First-principles data

Compound  Symmetry  Method  Result
CaLuNi₂Ge₄  Amm2  r2SCAN  solar-weighted absorptance of a planar surface 46 %; plasmonic figure of merit −ε′/ε″ at 633 nm 0.00; reflectance at 633 nm 42 %; daylight transmittance at a film thickness of 10 nm 32 %; absolute reflectance anisotropy between polarizations at 633 nm 1 points; ⟨ε2^inter⟩ (λ = 800–2500 nm) 24.8
Chevrel-phase YMo6S8  R-3  r2SCAN  solar-weighted absorptance of a planar surface 60 %; daylight transmittance at a film thickness of 200 nm 0.0 %; intermediate-to-maximum principal plasma frequency ratio 0.47; reflectance at 555 nm 46 %; plasmonic figure of merit −ε′/ε″ at 555 nm 0.00; absolute reflectance anisotropy between polarizations at 555 nm 2 points
Sr3Bi4I2  I4/mmm  r2SCAN  solar-weighted absorptance of a planar surface 37 %; plasmonic figure of merit −ε′/ε″ at 633 nm 3.37; reflectance at 633 nm 70 %; daylight transmittance at a film thickness of 10 nm 85 %; absolute reflectance anisotropy between polarizations at 633 nm 68 points
ScGa₂Al₃  P4/mmm  r2SCAN  solar-weighted absorptance of a planar surface 26 %; plasmonic figure of merit −ε′/ε″ at 633 nm 0.38; reflectance at 633 nm 70 %; daylight transmittance at a film thickness of 10 nm 10 %; absolute reflectance anisotropy between polarizations at 633 nm 4 points; intermediate-to-maximum principal plasma frequency ratio 1
K₂Zn  Pnma  r2SCAN+rVV10  solar-weighted absorptance of a planar surface 31 %; plasmonic figure of merit −ε′/ε″ at 633 nm 1.84; reflectance at 633 nm 67 %; daylight transmittance at a film thickness of 10 nm 78 %; absolute reflectance anisotropy between polarizations at 633 nm 26 points
Na₂CaHg  Pmmn  r2SCAN+rVV10  solar-weighted absorptance of a planar surface 25 %; plasmonic figure of merit −ε′/ε″ at 555 nm 1.74; reflectance at 555 nm 75 %; daylight transmittance at a film thickness of 10 nm 48 %; absolute reflectance anisotropy between polarizations at 555 nm 9 points; intermediate-to-maximum principal plasma frequency ratio 0.89
Sr₃Cd₂  P4/mbm  r2SCAN  solar-weighted absorptance of a planar surface 27 %; plasmonic figure of merit −ε′/ε″ at 633 nm 1.62; reflectance at 633 nm 74 %; daylight transmittance at a film thickness of 10 nm 54 %
PtCdSb  F4̄3m  r2SCAN  solar-weighted absorptance of a planar surface 42 %; plasmonic figure of merit −ε′/ε″ at 633 nm 0.00; reflectance at 633 nm 39 %; daylight transmittance at a film thickness of 10 nm 35 %; absolute reflectance anisotropy between polarizations at 633 nm 0 points
BaNiN  P4₂/mmc  r2SCAN+rVV10  solar-weighted absorptance of a planar surface 57 %; plasmonic figure of merit −ε′/ε″ at 633 nm 0.00; reflectance at 633 nm 30 %
YMg2Ni  Cmcm  r2SCAN  solar-weighted absorptance of a planar surface 35 %; plasmonic figure of merit −ε′/ε″ at 633 nm 0.25; reflectance at 633 nm 61 %; daylight transmittance at a film thickness of 10 nm 21 %; absolute reflectance anisotropy between polarizations at 633 nm 3 points; intermediate-to-maximum principal plasma frequency ratio 0.75
Cs2Au3Hg  Pmma  r2SCAN+rVV10  solar-weighted absorptance of a planar surface 58 %; plasmonic figure of merit −ε′/ε″ at 1064 nm 0.00; reflectance at 1064 nm 36 %; daylight transmittance at a film thickness of 10 nm 34 %; absolute reflectance anisotropy between polarizations at 1064 nm 8 points
CaNiAu₂  Cmcm  r2SCAN  solar-weighted absorptance of a planar surface 42 %; plasmonic figure of merit −ε′/ε″ at 633 nm 0.17; reflectance at 633 nm 56 %; daylight transmittance at a film thickness of 10 nm 27 %; absolute reflectance anisotropy between polarizations at 633 nm 12 points; intermediate-to-maximum principal plasma frequency ratio 0.86
CaMg4Hg  Cmcm  r2SCAN  solar-weighted absorptance of a planar surface 23 %; plasmonic figure of merit −ε′/ε″ at 300 nm 1.49; reflectance at 300 nm 66 %; daylight transmittance at a film thickness of 10 nm 26 %; absolute reflectance anisotropy between polarizations at 300 nm 12 points
SrAu₂Ga₂  P4/nmm  r2SCAN  solar-weighted absorptance of a planar surface 30 %; plasmonic figure of merit −ε′/ε″ at 250 nm 0.00; reflectance at 250 nm 34 %; daylight transmittance at a film thickness of 10 nm 26 %; absolute reflectance anisotropy between polarizations at 250 nm 4 points
KLi₂Pd₂  P4/nmm  r2SCAN  solar-weighted absorptance of a planar surface 36 %; plasmonic figure of merit −ε′/ε″ at 633 nm 0.52; reflectance at 633 nm 50 %; daylight transmittance at a film thickness of 10 nm 53 %; absolute reflectance anisotropy between polarizations at 633 nm 16 points; intermediate-to-maximum principal plasma frequency ratio 1
Na₈Pd₃As  R3̄m  r2SCAN  solar-weighted absorptance of a planar surface 48 %; plasmonic figure of merit −ε′/ε″ at 633 nm 0.09; reflectance at 633 nm 42 %; daylight transmittance at a film thickness of 10 nm 46 %; absolute reflectance anisotropy between polarizations at 633 nm 12 points; intermediate-to-maximum principal plasma frequency ratio 1
Mg3Zn  P63/mmc  r2SCAN  solar-weighted absorptance of a planar surface 15 %; plasmonic figure of merit −ε′/ε″ at 300 nm 5.03; reflectance at 300 nm 88 %; daylight transmittance at a film thickness of 10 nm 15 %
Ba₂Pd₄Sb₂Te  P3̄m1  r2SCAN  solar-weighted absorptance of a planar surface 52 %; plasmonic figure of merit −ε′/ε″ at 633 nm 0.00; reflectance at 633 nm 43 %; daylight transmittance at a film thickness of 10 nm 48 %; absolute reflectance anisotropy between polarizations at 633 nm 4 points; ⟨ε2^inter⟩ (λ = 800–2500 nm) 17.2
Ba₂N  R3̄m  r2SCAN+rVV10  solar-weighted absorptance of a planar surface 72 %; plasmonic figure of merit −ε′/ε″ at 633 nm 0.00; reflectance at 633 nm 26 %; daylight transmittance at a film thickness of 10 nm 51 %; absolute reflectance anisotropy between polarizations at 633 nm 11 points
NiS  R3m  r2SCAN  solar-weighted absorptance of a planar surface 45 %; daylight transmittance at a film thickness of 200 nm 0.0 %; reflectance at 633 nm 60 %; plasmonic figure of merit −ε′/ε″ at 633 nm 0.11; absolute reflectance anisotropy between polarizations at 633 nm 8 points
AcCu₂Al₂  I4/mmm  r2SCAN  solar-weighted absorptance of a planar surface 37 %; plasmonic figure of merit −ε′/ε″ at 555 nm 0.05; reflectance at 555 nm 52 %; daylight transmittance at a film thickness of 10 nm 27 %; absolute reflectance anisotropy between polarizations at 555 nm 15 points; intermediate-to-maximum principal plasma frequency ratio 1
Mg₄Pt₃Sb₄  P4̄3m  r2SCAN  solar-weighted absorptance of a planar surface 43 %; plasmonic figure of merit −ε′/ε″ at 633 nm 0.56; reflectance at 633 nm 44 %; daylight transmittance at a film thickness of 10 nm 66 %
NaAuSb  F4̄3m  r2SCAN  solar-weighted absorptance of a planar surface 44 %; plasmonic figure of merit −ε′/ε″ at 633 nm 0.97; reflectance at 633 nm 57 %; daylight transmittance at a film thickness of 10 nm 70 %
SrYB₄  P6/mmm  r2SCAN  solar-weighted absorptance of a planar surface 58 %; plasmonic figure of merit −ε′/ε″ at 532 nm 0.00; reflectance at 532 nm 34 %; daylight transmittance at a film thickness of 10 nm 49 %; absolute reflectance anisotropy between polarizations at 532 nm 5 points